| compound | space group | case | observed | functional | remark | result |
|---|---|---|---|---|---|---|
| RuTiSr2O6 | P4/mmm | biaxial ε∥ = -0.75%, (001) plane | - | DFT (PBE) | - | density of states within about 0.2 eV of the Fermi level 0.401 states/eV per atom; energy relative to the unstrained cell 1.738 meV/atom; mean in-plane stress, positive in tension -2.616 GPa |
| W2Se3Te | Imm2 | - | - | PBE+D3(BJ) | - | lattice constant a 3.335 Å; lattice constant b 26.22 Å; lattice constant c 5.767 Å; density 9.642 g/cm³; mean distance to the nearest neighbour 2.567 Å; shortest distance from Se to its first shell of neighbours 2.530 Å |
| SbTiO3 | P4mm | - | - | DFT (PBE) | doubtful: it includes the strain energy of another functional's geometry | energy of formation -1.90 eV/atom |
| wurtzite ZnSe | P63mc | -1% biaxial strain in the (0001) plane | unstrained ZnSe (wurtzite, P63mc): band gap = 2.8 eV (300 K, direct) | DFT (PBEsol) | - | calculated band gap 1.30 eV |
| InSe | I4/mcm | with the lattice vectors of InTe | unstrained InSe (γ (3R), R3m): highest zone-centre phonon = 225 cm⁻¹ (single crystal, A1 nonpolar mode, Raman scattering) | PET-OMAD-S (machine-learned potential) | without LO-TO splitting | top optical phonon 213 cm-1 |
| CdZn2O3 | Cm | +3.6% biaxial strain in the (001) plane | - | PET-OMat-S (machine-learned potential) | - | volume 14.4 Å³/atom |
| NaAsF6 | Fm-3m | - | - | PBE0@PBE | - | calculated smallest direct gap 8.498 eV |
| Ir2RuTiO8 | Pmmm | biaxial ε∥ = +2%, (001) plane | - | DFT (PBEsol) | - | calculated band gap 0.00 eV |